First-principles data

Q: What does HSE06 hybrid DFT give for the (331) surface of CaF2 [Fm-3m] (ending in F over Ca, from the bulk band edges)?
A: The electron affinity is -0.46 eV.